## Tl4PbSe3 (thallium lead selenide) (space group #140)
r2SCAN+rVV10 results
remark: has imaginary modes; may be too low, without LO-TO splitting
highest phonon frequency: 141 cm-1